DFT results

We ran HSE06-D3//r2SCAN+rVV10 on Cr(CO)<sub>6</sub> adsorbate on a clean TiO<sub>2</sub>(101) substrate (anatase phase) (not dissociated, surface concentration 0.86E14 cm-2) (remark: not checked against measurements) and found that its adsorption energy (negative if bound) is -0.93 eV.

We ran r2SCAN+rVV10//rev-vdW-DF2 on HI on Ni/Si-terminated NiSi(111) (remark: the same calculation in rev-vdW-DF2 missed its lab check; some starts fell apart, so it may be short-lived) and found that its adsorption energy E<sub>ads</sub> (negative = bound) is -0.41 eV.

When RuO2 adsorbed on Ru(0001) precovered with 3.9 CO per nm² (1.02 nm² cell) is calculated with rev-vdW-DF2 (remark: this method missed its lab check on clean surfaces), the adsorption energy E<sub>ads</sub> (negative = bound) is -4.81 eV and the coverage-induced change in adsorption energy from the clean surface (positive if weaker) is 0.22 eV.

We ran HSE06-D3//r2SCAN+rVV10 on SiCl4 adsorbed on fluorinated monoclinic HfO2(-111), with 18.3 F per nm² (coverage 0.76 per nm², intact) (remark: not checked against measurements; the surface is metastable, as it has a lower form) and found that its adsorption energy (negative if bound) is -0.58 eV.

When WF<sub>6</sub> adsorbed on a free-standing hexagonal BN monolayer (not dissociated, surface concentration 0.74E14 cm-2) is calculated with rev-vdW-DF2//r2SCAN+rVV10 (remark: not checked against measurements), the adsorption energy (negative if bound) is -0.22 eV.

We ran r2SCAN+rVV10 on CF<sub>3</sub>COOH adsorbed on Co(0001) precovered with 1 ML H in fcc hollows (not dissociated, surface concentration 1.19E14 cm-2) (remark: not checked against measurements; at best metastable, as a reacted form is lower in r2SCAN+rVV10) and found that its adsorption energy (negative if bound) is -0.39 eV.

When atomic O adsorbed on α-quartz SiO2(0001) with 9.7 geminal silanols per nm² (θ = 0.70 nm⁻²) is calculated with rev-vdW-DF2//r2SCAN+rVV10 (remark: the same calculation in r2SCAN+rVV10 missed its lab check; at best metastable, as a reacted form is lower in r2SCAN+rVV10; a bond of the surface opens), the adsorption energy (negative if bound) is -1.45 eV and the ΔE<sub>ads</sub> relative to ½ O<sub>2</sub>(g) is 1.63 eV.

When adsorbed SiBr<sub>4</sub> on unpassivated Si(100) with a p(2×2) buckled-dimer reconstruction (not dissociated, surface concentration 0.85E14 cm-2) is calculated with rev-vdW-DF2//r2SCAN+rVV10 (remark: the same calculation in r2SCAN+rVV10 missed its lab check; at best metastable, as a reacted form is lower in r2SCAN+rVV10), the adsorption energy (negative if bound) is -0.55 eV.

We ran HSE06-D3//r2SCAN+rVV10 on imidazole adsorbed on amorphous Si2N2O with 1.7 NH2, 3.4 OH and 3.4 NH per nm² (coverage 0.85 per nm², intact) (remark: not checked against measurements; one small patch, and a learned potential made the glass; the surface is metastable, as it has a lower form) and found that its adsorption energy (negative if bound) is -0.87 eV.

When InMe3 adsorbed on amorphous Si3N4 with 4.3 NH2 and 4.3 NH per nm² (not dissociated, surface concentration 0.86E14 cm-2) is calculated with rev-vdW-DF2//r2SCAN+rVV10 (remark: not checked against measurements; one small patch, and a learned potential made the glass; the surface is metastable, as it has a lower form; at best metastable, as a reacted form is lower in r2SCAN+rVV10), the adsorption energy (negative if bound) is -1.04 eV.

We ran RPBE on PH3 adsorbed on bare TiN(100) (coverage 0.86 per nm², intact) (remark: the same calculation in r2SCAN+rVV10 missed its lab check; the program warned about an electronic state) and found that its adsorption energy (negative if bound) is -0.15 eV.

When CH<sub>3</sub>CH(CH<sub>3</sub>)OH on Rh(111) with 9.9 preadsorbed CO per nm² (lateral cell area: 1.01 nm²) is calculated with RPBE//rev-vdW-DF2 (remark: the same calculation in rev-vdW-DF2 missed its lab check on clean surfaces), the adsorption energy E<sub>ads</sub> (negative = bound) is 0.82 eV and the coverage-induced change in adsorption energy from the clean surface (positive if weaker) is 0.77 eV.